compound; system; theory; remark; result
SiMe2(NMe2)2 adsorbed on bare α-MoO3(010); coverage 0.77 per nm², reacted: split into SiC5H15N2 (on Mo and O) and CH3O (with O from the surface, unbound), 1 Si-C bond opened; r2SCAN+rVV10; "not checked against measurements; other products may be lower"; energy of reactive adsorption from the gas phase, negative for exothermic adsorption -1.30 eV
Ga-O bond breaking by F⁻(aq) in Ga₂O₃ modeled as a GaF₂(H₂O)-OGa(OH)₂(H₂O) cluster; 3 extra explicit H2O, [etchant] = 1 M, incoming ligand coordinates to the metal first; r2SCAN-D4/SMD//B3LYP-D4; "this method missed its lab check; the metal has fewer neighbors than in many solids, so may react far more easily than its film; the metal may hold too few waters; ωB97M-V's barriers on metals are below measured ones; forms with a further bridge, which can be much lower, were left out"; "maximum Gibbs energy rise from the reactants or any minimum to a later transition state at 25 °C 32.7 kJ/mol; log10 of the per-bond transition state theory rate in s⁻¹ at 25 °C in 1 M etchant 7.1"